DFT results

[HSE06+D3] SiF4 (space group I-43m): computed bandgap = 10.25 eV
[r2SCAN] NaYRuH6 (space group F-43m): volume = 9.5 Å3/atom
[r2SCAN] Hf2W2CN2 (space group Imm2): volume = 12.2 Å3/atom
[SCAN] LiTiNO (space group Pmmn) (remark: doubtful: it includes the strain energy of another functional's geometry): formation energy = -2.30 eV/atom
[PBEsol] HfPd2Si (space group P63/mmc): D(E) averaged from about 0.2 eV below to about 0.2 eV above E_F = 0.622 states/eV per atom, VRH shear modulus G = 68.88 GPa, Young's modulus (Voigt–Reuss–Hill average) = 184.0 GPa, elastic stiffness coefficient c11 = 286.8 GPa, elastic stiffness coefficient c12 = 171.0 GPa, elastic stiffness coefficient c13 = 116.9 GPa
[PBEsol] Ti3Mo2Co (space group P4/mmm): elastic stiffness coefficient c13 = 129.6 GPa, elastic stiffness coefficient c33 = 290.7 GPa, elastic stiffness coefficient c44 = 35.61 GPa, highest spin moment of any atom = 0.411 μ_B, ν_VRH = 0.402, longitudinal acoustic velocity (polycrystalline average) = 5.596 km s⁻¹
[PET-OMat-S (machine-learned potential)] D019 Ti3In: formation energy = -0.14 eV/atom
[PBEsol] Sc3In3AlN7 (space group R3m): bulk modulus = 203 GPa
[HSE06] Ti2MoAl5 (space group Pmmm): D(E) averaged from about 0.2 eV below to about 0.2 eV above E_F = 0.377 states/eV per atom, VRH shear modulus G = 78.70 GPa, Young's modulus (Voigt–Reuss–Hill average) = 196.8 GPa, ν_VRH = 0.251, longitudinal acoustic velocity (polycrystalline average) = 7.347 km s⁻¹, isotropic aggregate V_S = 4.238 km s⁻¹
[SevenNet-l3i5 (machine-learned potential)] Rh2Co3Ni (space group C2/m): VRH shear modulus G = 93.12 GPa, Young's modulus (Voigt–Reuss–Hill average) = 245.2 GPa, ν_VRH = 0.317, longitudinal acoustic velocity (polycrystalline average) = 5.883 km s⁻¹, isotropic aggregate V_S = 3.047 km s⁻¹, Debye temperature from elastic constants = 441.4 K
[HSE06] tetragonal zircon BiVO4, (001) biaxial strain, ε = +2.25%: ε_zz (z normal to the (001) plane) = -1.276 %
[r2SCAN+rVV10] Hf2SnVSe8 (space group P3m1): formation energy = -1.06 eV/atom
[r2SCAN] chalcopyrite CuGaSe2: bulk modulus = 70 GPa [observed: bulk modulus = 71 GPa (chalcopyrite)]
[rVV10] Mg2Al2S2Se3 (space group P-3m1), -1.5% uniaxial strain along [1-100] (remark: without LO-TO splitting): highest phonon wavenumber at q = 0 (without LO–TO splitting) = 547 1/cm
[rev-vdW-DF2] Hf2InN (space group P63/mmc): volume = 16.6 Å3/atom
[BLYP] Co5Ti (space group Amm2): D(E) averaged from about 0.4 eV below to about 0.4 eV above E_F = 1.236 states/eV per atom, near-E_F spin polarization = -37.94 %, highest spin moment of any atom = 1.153 μ_B
[r2SCAN] CdInGaSe2Te2 (space group C2): volume = 31.5 Å3/atom
[r2SCAN] SnZr3SeTe7 (space group Pm): computed bandgap = 0.00 eV
[r2SCAN-L] TaRh2 (space group P21/m): computed bandgap = 0.00 eV
[MACE-MPA-0 (machine-learned potential)] PbSn4S5 (space group R-3m) (remark: without LO-TO splitting): highest phonon wavenumber at q = 0 (without LO–TO splitting) = 234 1/cm
[PBEsol] Pd2Au2Zn (space group I4/mmm): lowest zone-centre optic mode frequency (negative when imaginary) = 71.86 1/cm
[BLYP] chalcopyrite CdSiP2, uniaxial strain ε = +1.5% along [100]: strain energy = 0.669 meV atom⁻¹, axial stress under uniaxial loading (tensile positive) = 1.123 GPa
[PET-MAD-S 1.6 (machine-learned potential)] ordered In0.5Al1.5NAs (space group P3m1): lowest zone-centre optic mode frequency (negative when imaginary) = 60.96 1/cm
[r2SCAN] BaPdSiGe2 (space group I4mm): volume = 21.1 Å3/atom
[PBEsol] MoV2TaC4 (space group Pmm2): Debye temperature from elastic constants = 754.4 K
[r2SCAN] HfZr2Au (space group P4/mmm): lowest zone-centre optic mode frequency (negative when imaginary) = 71.90 1/cm
[HSE06] Mg2YSi2 (space group P4/mmm), (001) biaxial strain, ε = -1.6%: computed bandgap = 0.00 eV
[HSE06] Sc2InAl3N6 (space group P-3m1), +0.8% biaxial strain in the (0001) plane: computed smallest direct gap = 3.303 eV, strain energy = 2.163 meV atom⁻¹, ⟨σ_∥⟩ (tension positive) = 4.523 GPa
[TM] CdBeSSe (space group Cm): computed bandgap = 1.57 eV
[HSE06] ordered Ga0.25Al0.75As0.5Sb0.5 (space group Cm): formation energy = -0.40 eV/atom
[PBEsol] Sc3TaN4 (space group Cmmm): lowest zone-centre optic mode frequency (negative when imaginary) = 166.9 1/cm, electron-phonon coupling constant λ = 0.498, electron mean free path at 300 K = 8.550 nm
[HSE06] Pb3SSe2 (space group C2/c): computed smallest direct gap = 0.719 eV